Computed values

Calculations on rock-salt scandium monoselenide with r2SCAN+D3(BJ) yield a ΔEf of -1.87 eV/atom. With GAM, we obtain for InSbSe (Pm) (remark: doubtful: it includes the strain energy of another functional's geometry) a ΔEf of -0.23 eV/atom. Calculations on the (11-20) CrScAs2 surface (R-3m) (slab thickness = 7.5 Å) with mBEEF yield a total magnetic moment per atom of 0.82 μB per atom. Calculations on the point defect Lu_Sc (next to 6 Ag, 2 Bi and 6 Sc) in BiAg5Sc6 (C2/m) (1 out of 12) with PBEsol yield a substitutional energy of 0.05 eV.